compound; symmetry; functional; result
TiRuCl6; #157; r2SCAN+U+rVV10 shifted to the HSE06 gap; "refractive index at 589 nm (across c) 2.15; refractive index at 589 nm (along c) 3.00"
RbCe(SO4)2·H2O; #14; r2SCAN+U; "electrons per atom (filled shells, Rb 4p) 6.0; band centre from the valence band top (filled shells, Rb 4p) -10.04 eV; electrons per atom (filled shells, Ce 5d) 1.1; band centre from the valence band top (filled shells, Ce 5d) -5.97 eV; electrons per atom (filled shells, Ce 4f) 1.2; band centre from the valence band top (filled shells, Ce 4f) -0.19 eV"
Sc3NbPt12; #123; r2SCAN; "plasma frequency 3.29 eV; rms Fermi velocity 3.82 ×10⁵ m/s; resistivity times mean free path 20.3 ×10⁻¹⁶ Ω m²; lowest plasma frequency 3.15 eV; highest plasma frequency 3.36 eV; resistivity times mean free path along best axis 19.0 ×10⁻¹⁶ Ω m²"
Pd8In2Sb; #12; r2SCAN; "interband ε2 (3 eV) 9.7; interband ε2 (5 eV) 6.2"
barium zincate (BaZnO2); #63; r2SCAN; "bulk over shear modulus 2.07; longitudinal sound speed 5.13 km/s; transverse sound speed 2.78 km/s; mean sound speed 3.11 km/s; Debye temperature 371 K; minimum lattice thermal conductivity 0.96 W/(m K)"
YCrMoO6; #163; r2SCAN+U; "mean Bader basin volume (Y) 12.8 Å³; mean Bader basin volume (Cr) 7.6 Å³; mean Bader basin volume (Mo) 8.3 Å³; mean Bader basin volume (O) 13.4 Å³"
C15H15Cl5Cu5N3S3; #8; r2SCAN+rVV10; "energy above hull 190 meV/atom; cohesive energy 4.58 eV/atom; density 2.49 g/cm³"
V4W; #166; r2SCAN; "nearest neighbours (V–V) 2.59 Å; nearest neighbours (V–W) 2.60 Å"